* rutile-type ZnF2, Va_Zn^{×} center, supercell size: 24 atoms: GGA-PBE net spin moment of the cell 1.986 μB, largest spin moment on one atom 0.182 μB
* HfZrGeTiO8 (I-4), Nb substituting for Hf, 1 in 4: GGA-PBEsol net spin moment of the cell 1 μB